First-principles data

crystal & case & functional & remark & result \\
\hline
α-cristobalite SiO2(101) with 4.9 single silanols per nm² & band of the C-O stretch of CO bonded to Mo (the lower in wavenumber of 2 such; 4 modes per cell) at the reacting site after the step Mo(CO)6 → Mo(CO)5* + CO, 1.6 nm² cell & rev-vdW-DF2 & such values missed their lab check in r2SCAN+rVV10; the product may have lower forms & mean harmonic wavenumber weighted by IR intensity 1940 cm⁻¹ \\
otherwise H-saturated Si(110) surface & band of the Si-H stretch of SiH bonded to Si (one mode per cell) at the reacting site after the step SiH2CH3* → SiH* + CH4(g) (at two bonded surface atoms (Si-SiH2CH3 and Si-H)), 1.3 nm² per periodic cell & PBEsol & the product may have lower forms & harmonic frequency ω 1936 cm⁻¹ \\